First-principles data

WMoTe₄ (Pmmn), free-standing 2D crystal, thickness of 2 layers by PBE -> ionization potential (IP) 4.04 eV
Janus SnSSe (P3m1), free-standing 2D crystal, 1L by HSE06@PBE -> calculated lowest direct band-gap energy E_dir 2.169 eV
MoB-type WB, (110) surface, 6.7 Å thick layer by PBE -> surface energy 2.30 J m-2
zinc-blende GaAs (F-43m), (110) surface, 4.0 Å film by PET-OMat-S (machine-learned potential) -> surface energy 0.44 J m-2 [lab value: surface energy = 0.86 J/m² (zinc-blende, (110) face)]
MoS₂, neutral Mo vacancy (VMo) in a sheet, +1.2% in-plane biaxial strain, 36-atom supercell by HSE06 (remark: doubtful) -> ionization potential (IP) 6.15 eV
hcp Ir, (101̄0) surface, 11.8 Å thick layer by PBEsol -> electronic density of states near the Fermi level (within about 0.2 eV) 1.361 states/eV per atom
TiMg (Pm3̄m), (110) surface, 9.4 Å thick layer by PBEsol -> electronic density of states near the Fermi level (within about 0.2 eV) 1.385 states/eV per atom
HfTi₂N₃ (P3̄m1) by PBE -> elastic modulus C33 459.2 GPa, elastic modulus C44 191.0 GPa, isotropic Poisson ratio (VRH) 0.232, polycrystalline longitudinal sound velocity 7.606 km s⁻¹, transverse acoustic velocity v_T in polycrystalline form 4.495 km s⁻¹, elastic Debye temperature θ_D 680.5 K
Li₆Ta₂NbO₆ (P3̄1m) by PBEsol -> enthalpy of formation -1.75 eV per atom
SiH (P3̄m1), free-standing 2D crystal, thickness of 2 layers by rev-vdW-DF2 -> calculated lowest direct band-gap energy E_dir 2.233 eV
Zn₂CdHg₃S₃Te₃ (Cm) by r2SCANh (remark: doubtful: it includes the strain energy of another functional's geometry) -> ΔE_mix vs. R3m CdHgSTe and R3m ZnHgSTe 1.206 meV atom⁻¹
SrZn2Sb2 (P-3m1), (11-20) surface, 4.5 Å film by PBEsol -> electron affinity χ 3.06 eV